Q: What does r2SCAN-D4//ωB97X-D3(BJ) give for the gas-phase dissociative electron attachment e⁻ + MoO2(NMe2) → MoO2 + NMe2⁻ (remark: not checked against measurements)?
A: The thermochemical threshold at 0 K is 3.38 eV.

Q: What does CCSD(T)//ωB97X-D3(BJ) give for the process NbOCl(g) + e⁻ → NbCl(g) + O⁺(g) + 2e⁻ (remark: not checked against measurements; a large triples correction)?
A: The thermochemical threshold at 0 K is 21.17 eV.